Computed values

Compound	Symmetry	System	Theory	Remark	Energy of formation [eV]
CrCo₂Ge	Fm3̄m	neutral point defect V(Ge), 32-atom supercell, elemental reference states	SCAN+rVV10	doubtful: it includes the strain energy of another functional's geometry	4.72
Hf3ZrC2S2	P3m1	neutral S-on-C antisite (next to 3 Hf and 3 Zr), 32-atom cell, from the pure elements	r²SCAN	-	0.84